monoclinic CoCuO3 (C2/m, No. 12); CHGNet 0.3.0 (machine-learned potential) (remark: without LO-TO splitting); highest zone-center phonon frequency: 500 cm-1
cubic VPd3 (Pm-3m, No. 221); MACE-MPA-0 (machine-learned potential) (remark: without LO-TO splitting); highest zone-center phonon frequency: 213 cm-1
Ca2W2N5 (C2/m); PET-OMAD-S (machine-learned potential) (remark: without LO-TO splitting); highest zone-center phonon frequency: 942 cm-1
orthorhombic GeSiO4 (Cmmm, No. 65); GGA-PBEsol (remark: without LO-TO splitting); highest zone-center phonon frequency: 871 cm-1
hexagonal TaAu2 (P6/mmm, No. 191); r²SCAN (remark: without LO-TO splitting); highest zone-center phonon frequency: 174 cm-1
trigonal FeCo9Pd2 (P3m1, No. 156); EAM (force field) (remark: without LO-TO splitting); highest zone-center phonon frequency: 310 cm-1
rhombohedral Sn2LaTaO6 (R-3, No. 148); SevenNet-0 (machine-learned potential) (remark: without LO-TO splitting); highest zone-center phonon frequency: 675 cm-1
Mg4Ir8Al3Si (Pm-3m); GGA-PBEsol (remark: without LO-TO splitting); highest zone-center phonon frequency: 408 cm-1
hexagonal CoWAs2 (P63/mmc, No. 194); GGA-PBEsol (remark: without LO-TO splitting); highest zone-center phonon frequency: 275 cm-1
C12H12N2Te2 (P-1), at 4 GPa; r²SCAN+D3(BJ) (remark: without LO-TO splitting); highest zone-center phonon frequency: 3256 cm-1
orthorhombic In2GaAlSb4 (Amm2, No. 38), (001) biaxial strain, ε∥ = +1%, ε⊥ = 0; MACE-MPA-0 (machine-learned potential) (remark: without LO-TO splitting); highest zone-center phonon frequency: 272 cm-1
tetragonal SrCd4Mg (P4/mmm, No. 123); MACE-MPA-0 (machine-learned potential) (remark: without LO-TO splitting); highest zone-center phonon frequency: 164 cm-1
TaIr (Pnma); HSE06 (remark: doubtful: it relaxed to a cell whose proportions differ from the given one's by over 8%; without LO-TO splitting); highest zone-center phonon frequency: 211 cm-1
matlockite-type CaFCl, +1.2% equibiaxial strain in (001); r²SCAN (remark: without LO-TO splitting); highest zone-center phonon frequency: 342 cm-1
tetragonal Fe4Pd4Pt5 (I4/m, No. 87); EAM (force field) (remark: without LO-TO splitting); highest zone-center phonon frequency: 227 cm-1
orthorhombic Co5Si6 (Immm, No. 71); GGA-PBEsol (remark: without LO-TO splitting); highest zone-center phonon frequency: 417 cm-1